Simulation summary

When GaBr$_2$I (space group P$\bar{1}$) (at 6 GPa) is calculated with r²SCAN+D3(BJ) (remark: without LO-TO splitting), the highest-frequency Γ mode without LO–TO splitting is 329 cm⁻¹.